Calculated properties

RPBE + harmonic transition-state theory on rescaled r2SCAN geometries and vibrations gives interstitial hydrogen diffusion in TiSi (Pnma) (no tunneling, in the fastest direction, along [010]) (remark: not checked against measurements) a common logarithm of the diffusion constant in m² s⁻¹ at 100 °C of -14.7, a common logarithm of the diffusion constant in m² s⁻¹ at 400 °C of -10.8, a common logarithm of the diffusion constant in m² s⁻¹ at 800 °C of -9.0, an effective activation energy of diffusivity, −k$_B$ d(ln D)/d(1/T), at 400 °C of 0.65 eV and a log10 of the diffusion pre-exponential factor D$_0$ (m²/s) at 400 °C of -5.9.

r2SCAN+rVV10 + harmonic transition-state theory on rescaled r2SCAN geometries and vibrations predicts that interstitial oxygen diffusion in CoSi (P2$_1$3) (remark: not checked against measurements; most of the impurity would be trapped at vacancies, so a measured diffusivity would be lower) has a common logarithm of the diffusion constant in m² s⁻¹ at 100 °C of -21.0, a common logarithm of the diffusion constant in m² s⁻¹ at 400 °C of -14.6, a common logarithm of the diffusion constant in m² s⁻¹ at 800 °C of -11.6, an effective activation energy of diffusivity, −k$_B$ d(ln D)/d(1/T), at 400 °C of 1.06 eV and a log10 of the diffusion pre-exponential factor D$_0$ (m²/s) at 400 °C of -6.6.

r2SCAN+rVV10 + harmonic transition-state theory on rescaled r2SCAN geometries and vibrations predicts that interstitial nitrogen diffusion in Ru (P6$_3$/mmc) (in the slowest direction, within the (001) plane) (remark: the same calculation in r2SCAN missed its lab check on diffusivities) has a common logarithm of the diffusion constant in m² s⁻¹ at 100 °C of -23.2, a common logarithm of the diffusion constant in m² s⁻¹ at 400 °C of -15.6, a common logarithm of the diffusion constant in m² s⁻¹ at 800 °C of -12.2, an effective activation energy of diffusivity, −k$_B$ d(ln D)/d(1/T), at 400 °C of 1.25 eV and a log10 of the diffusion pre-exponential factor D$_0$ (m²/s) at 400 °C of -6.3.

r2SCAN + harmonic transition-state theory predicts that interstitial chlorine diffusion in TiSi$_2$ (Fddd) (at rest Cl takes a site of Si and pushes that atom out, with a the shortest axis and c the longest, in the fastest direction, along [001]) (remark: not checked against measurements; most of the impurity would be trapped at vacancies, so a measured diffusivity would be lower) has a common logarithm of the diffusion constant in m² s⁻¹ at 100 °C of -24.3, a common logarithm of the diffusion constant in m² s⁻¹ at 400 °C of -16.6, a common logarithm of the diffusion constant in m² s⁻¹ at 800 °C of -13.1, an effective activation energy of diffusivity, −k$_B$ d(ln D)/d(1/T), at 400 °C of 1.26 eV and a log10 of the diffusion pre-exponential factor D$_0$ (m²/s) at 400 °C of -7.2.

PBEsol + harmonic transition-state theory on rescaled r2SCAN geometries and vibrations gives interstitial hydrogen diffusion in TaN (P-62m) (no tunneling, in the fastest direction, along [001]) (remark: not checked against measurements) a common logarithm of the diffusion constant in m² s⁻¹ at 100 °C of -35.6, a common logarithm of the diffusion constant in m² s⁻¹ at 400 °C of -22.3, a common logarithm of the diffusion constant in m² s⁻¹ at 800 °C of -16.1, an effective activation energy of diffusivity, −k$_B$ d(ln D)/d(1/T), at 400 °C of 2.22 eV and a log10 of the diffusion pre-exponential factor D$_0$ (m²/s) at 400 °C of -5.6.

r2SCAN + harmonic transition-state theory predicts that interstitial phosphorus diffusion in NiAl (Pm-3m) (remark: not checked against measurements; most of the impurity would be trapped at vacancies, so a measured diffusivity would be lower) has a common logarithm of the diffusion constant in m² s⁻¹ at 100 °C of -9.5, a common logarithm of the diffusion constant in m² s⁻¹ at 400 °C of -8.6, a common logarithm of the diffusion constant in m² s⁻¹ at 800 °C of -8.2, an effective activation energy of diffusivity, −k$_B$ d(ln D)/d(1/T), at 400 °C of 0.15 eV and a log10 of the diffusion pre-exponential factor D$_0$ (m²/s) at 400 °C of -7.5.

r2SCAN+rVV10 + harmonic transition-state theory on rescaled r2SCAN geometries and vibrations predicts that interstitial oxygen diffusion in TiAlN$_2$ (I4$_1$/amd) (at rest O takes a site of N and pushes that atom out, in the fastest direction, within the (001) plane) (remark: not checked against measurements; most of the impurity would be trapped at vacancies, so a measured diffusivity would be lower) has a common logarithm of the diffusion constant in m² s⁻¹ at 100 °C of -39.1, a common logarithm of the diffusion constant in m² s⁻¹ at 400 °C of -24.8, a common logarithm of the diffusion constant in m² s⁻¹ at 800 °C of -18.2, an effective activation energy of diffusivity, −k$_B$ d(ln D)/d(1/T), at 400 °C of 2.38 eV and a log10 of the diffusion pre-exponential factor D$_0$ (m²/s) at 400 °C of -7.1.

r2SCAN+rVV10 + harmonic transition-state theory on rescaled r2SCAN geometries and vibrations gives interstitial oxygen diffusion in TiB$_2$ (P6/mmm) (in the slowest direction, along [001]) (remark: not checked against measurements; most of the impurity would be trapped at vacancies, so a measured diffusivity would be lower) a common logarithm of the diffusion constant in m² s⁻¹ at 100 °C of -20.3, a common logarithm of the diffusion constant in m² s⁻¹ at 400 °C of -13.7, a common logarithm of the diffusion constant in m² s⁻¹ at 800 °C of -10.7, an effective activation energy of diffusivity, −k$_B$ d(ln D)/d(1/T), at 400 °C of 1.08 eV and a log10 of the diffusion pre-exponential factor D$_0$ (m²/s) at 400 °C of -5.6.

r2SCAN + harmonic transition-state theory predicts that interstitial phosphorus diffusion in RuAl (Pm-3m) (remark: not checked against measurements; most of the impurity would be trapped at vacancies, so a measured diffusivity would be lower) has a common logarithm of the diffusion constant in m² s⁻¹ at 100 °C of -11.1, a common logarithm of the diffusion constant in m² s⁻¹ at 400 °C of -9.0, a common logarithm of the diffusion constant in m² s⁻¹ at 800 °C of -8.0, an effective activation energy of diffusivity, −k$_B$ d(ln D)/d(1/T), at 400 °C of 0.35 eV and a log10 of the diffusion pre-exponential factor D$_0$ (m²/s) at 400 °C of -6.4.

PBEsol + harmonic transition-state theory on rescaled r2SCAN geometries and vibrations gives H migration by the interstitial mechanism in V2AlC (P63/mmc) (no tunneling, in the fastest direction, within the (001) plane) (remark: not checked against measurements) a common logarithm of the diffusion constant in m² s⁻¹ at 100 °C of -12.9, a common logarithm of the diffusion constant in m² s⁻¹ at 400 °C of -10.0, a common logarithm of the diffusion constant in m² s⁻¹ at 800 °C of -8.6, an effective activation energy of diffusivity, −k$_B$ d(ln D)/d(1/T), at 400 °C of 0.49 eV and a log10 of the diffusion pre-exponential factor D$_0$ (m²/s) at 400 °C of -6.3.

RPBE + harmonic transition-state theory on rescaled r2SCAN geometries and vibrations predicts that interstitial carbon diffusion in TiAl$_3$ (I4/mmm) (in the slowest direction, nearly isotropic) (remark: not checked against measurements) has a common logarithm of the diffusion constant in m² s⁻¹ at 100 °C of -32.8, a common logarithm of the diffusion constant in m² s⁻¹ at 400 °C of -20.7, a common logarithm of the diffusion constant in m² s⁻¹ at 800 °C of -15.0, an effective activation energy of diffusivity, −k$_B$ d(ln D)/d(1/T), at 400 °C of 2.02 eV and a log10 of the diffusion pre-exponential factor D$_0$ (m²/s) at 400 °C of -5.5.

PBEsol + harmonic transition-state theory on rescaled r2SCAN geometries and vibrations predicts that interstitial fluorine diffusion in OsAl (Pm-3m) (remark: not checked against measurements; most of the impurity would be trapped at vacancies, so a measured diffusivity would be lower) has a common logarithm of the diffusion constant in m² s⁻¹ at 100 °C of -12.1, a common logarithm of the diffusion constant in m² s⁻¹ at 400 °C of -9.9, a common logarithm of the diffusion constant in m² s⁻¹ at 800 °C of -8.8, an effective activation energy of diffusivity, −k$_B$ d(ln D)/d(1/T), at 400 °C of 0.37 eV and a log10 of the diffusion pre-exponential factor D$_0$ (m²/s) at 400 °C of -7.1.